MgPdSn [P63mc] / r2SCAN / computed E_gap: 0.00 eV